Computed values

DFT (PBEsol) predicts that Sr2UCu2S5 in C2/m (+1% uniaxial strain along [001]) has a net moment of 0.20 μB/atom.

BLYP predicts that trigonal CaInVF6 in P312 (+2% [0001] uniaxial strain, lateral dimensions fixed) has a net moment of 0.22 μB/atom.